Computed values

## the reaction MoO2Br2* → MoOBr2* + O* on Si-terminated Mo5Si3(110)
RPBE//rev-vdW-DF2 results
remark: it probably has a faster way to split
activation barrier from the adsorbed reactant: 0.40 eV
energy of the transition state relative to the gas-phase reactant: -0.56 eV

## reaction Ru(EtCp)(dmpd)* → Ru(CH3C(CH)CHC(CH2)CH3)(EtCp)* + H* on Ru(10-15) precovered with 5.9 O per nm², 1.69 nm² cell, dmpd: 2,4-dimethylpentadienyl
RPBE//rev-vdW-DF2 results
remark: the layer rearranges into a higher form than its reference, and a lower one may exist; the search may have missed a lower arrangement of the layer
activation barrier from the adsorbed reactant: 0.51 eV
energy of the transition state relative to the gas-phase reactant: 0.15 eV
energy of the transition state less that on the clean surface, both relative to the gas: 1.32 eV

## reaction Rh(C2H4)2(Cp)* → Rh(C2H4)2* + (Cp)* on Rh(111) precovered with 1.9 (Cp) per nm², 1.57 nm² of surface per periodic cell
RPBE//rev-vdW-DF2 results
remark: only an estimate, as no saddle converged; the reactant is unbound in this method, so this means little
activation barrier from the adsorbed reactant: 0.78 eV

## the reaction Ti(NH3)CpCl* → Ti(HCl)(NH2)(Cp)* on N/Ti-terminated TiN(100)
RPBE//rev-vdW-DF2 results
remark: the path's real top is probably higher; probably too high; only an estimate, as no saddle converged; the top lies below the separated reactants or products
activation barrier from the adsorbed reactant: 1.90 eV

## SiFCH3(a) → CH3(a) + SiF(a), Ti5Si3(0001), Si/Ti termination
optB88-vdW//rev-vdW-DF2 results
remark: the same calculation in rev-vdW-DF2 missed its lab check; the program warned about an electronic state
activation barrier from the adsorbed reactant: 1.43 eV

## the reaction Ni(acac)2* → Ni(acac)* + acac* on Ni/Si-terminated NiSi(111) precovered with 2.6 Si per nm², 1.54 nm² cell, acac: acetylacetonate
optB88-vdW//rev-vdW-DF2 results
remark: the same calculation in rev-vdW-DF2 missed its lab check on clean surfaces' barriers; DFT didn't follow the whole path
activation barrier from the adsorbed reactant: 0.08 eV
energy of the transition state relative to the gas-phase reactant: -1.76 eV

## SiH2I2* → SiHI2* + H* on CoSi2(111), Si-terminated, 1.3 iPr-amd nm⁻² precoverage, 1.49 nm² cell, iPr-amd: N,N'-diisopropylacetamidinate
optB88-vdW//rev-vdW-DF2 results
remark: the same calculation in rev-vdW-DF2 missed its lab check on clean surfaces' barriers; the barrier may be too low, as DFT didn't follow the whole path
activation barrier from the adsorbed reactant: 0.64 eV
reverse activation barrier from the separately adsorbed products: 1.46 eV
energy of the transition state relative to the gas-phase reactant: -0.05 eV

## dissociation of adsorbed H2O into adsorbed OH and H on Br-precovered Mo(321) (7.2 Br atoms per nm²), 1.11 nm² of surface per periodic cell
rev-vdW-DF2 results
remark: this method missed its lab check on clean surfaces' barriers
activation barrier from the adsorbed reactant: 0.53 eV
reverse activation barrier from the separately adsorbed products: 1.77 eV
energy of the transition state less that on the clean surface, both relative to the gas: 0.33 eV

## reaction cyclo[CCCHCHCH]* → CHCHCHCC* on Al/Cu-terminated η2-CuAl(001) (axes b < c < a)
rev-vdW-DF2 results
remark: this method missed its lab check
activation barrier from the adsorbed reactant: 1.81 eV

## SiCl2I_ad → SiClI_ad + Cl_ad on the (010) facet of ScSi terminated by both Sc and Si (axis lengths c < a < b)
optB88-vdW//rev-vdW-DF2 results
remark: the same calculation in rev-vdW-DF2 missed its lab check
activation barrier from the adsorbed reactant: 0.12 eV

## reaction Ru(EtCp)2* → Ru(EtCp)* + (EtCp)* on Al-terminated RuAl(100) precovered with 1.9 CH3CH(CH2)CH3 per nm², 1.61 nm² of surface per periodic cell
rev-vdW-DF2 results
remark: this method missed its lab check on clean surfaces' barriers; the path may rise further; only an estimate, as no saddle converged
activation barrier from the adsorbed reactant: 2.60 eV
energy of the transition state relative to the gas-phase reactant: 1.46 eV

## cyclo[CH(SiI3)CHCHCHCH]* → cyclo[CH(SiI2)CHCHCHCH]* + I* on the Si/Ti-terminated C54-TiSi2(131) surface (axes a < b < c)
optB88-vdW//rev-vdW-DF2 results
remark: the same calculation in rev-vdW-DF2 missed its lab check; close to its periodic image, so may depend on the cell's size; it probably has a faster way to split
activation barrier from the adsorbed reactant: 0.01 eV
energy of the transition state relative to the gas-phase reactant: -2.40 eV